compound  symmetry  case  method  remark  total magnetic moment per atom [μ_B/atom]  lab value
VWS₂Se₂  P6̄m2  -  r²SCAN  -  0.2  -
NiPdSb  F4̄3m  at the lattice parameters of AuNiSb  MS2  -  0.0  -
TaCrSrBaO₆  F4̄3m  at a pressure of 4 GPa  AM05  not the ground state  0.3  -
L12 Ni3Fe  Pm-3m  -1% uniaxial strain along [110]  r²SCAN  -  1.3  unstrained Ni3Fe (Cu3Au type, Pm-3m): saturation moment per atom = 1.2 μB (ordered, approximate)
Ga₃GdO₆  R3  +2.4% [0001] uniaxial strain  GGA-PBEsol  -  0.7  -
Cu2WBr6  R-3  -  HLE17  doubtful: a missing or small moment may come from starting with too little spin, or none  0.0  -
Fe₂WZr  P4/mmm  -  rSCAN  -  0.6  -
SnCrMn₂  F4̄3m  -  SCAN  -  2.9  -
MnRb₂I₄  I4/mmm  -  HSE06  -  0.0  -
Ga₆PdNd  P4/mmm  -  optPBE-vdW  -  0.5  -
PtFeMn  Imm2  at the lattice parameters of MnFeNi  r²SCAN  -  2.1  -
CuZnCa₄O₆  C2/m  -  HSE06  -  0.1  -
Ni₅Mn  Cmmm  at the lattice parameters of TaNi₅  HSE06  -  1.3  -
Mn₄Mg₄Si₃Ge  I4mm  uniaxial strain ∥ [110]: +1.5%, transverse dimensions constant  rev-vdW-DF2  not the ground state; doubtful: the result may owe much to the strain of another method's geometry  0.6  -
VW₃N₄  P3m1  -  MGGAC  -  0.1  -
D019 WCo3  P63/mmc  -3% biaxial strain in the (0001) plane, other dimensions held  HSE06  -  0.6  -
GaMn₂AgSe₄  I4̄2m  -  PBE0  not the ground state  1.2  -
Co4GaAl2Sn  Pmmm  -  r²SCAN  -  0.3  -
Cd₂NiCo  P4/mmm  -  LDA  doubtful  0.3  -
Ni₃Li  Pm3̄m  -  TM  -  0.4  -
Co₄Mo  I4/m  -  r²SCAN  -  1.1  -
Mn₂CaNAs  Cmcm  -  r²SCAN  not the ground state; doubtful: it relaxed to a cell whose proportions differ from the given one's by over 8%  1.3  -
MoVSSe₃  P3m1  at the lattice parameters of TaMoSSe₃  r2SCAN+rVV10  -  0.2  -
MnFe2ZnN  P4/mmm  +2% biaxial strain in the (110) plane, other dimensions held  PBEsol+SOC  -  1.4  -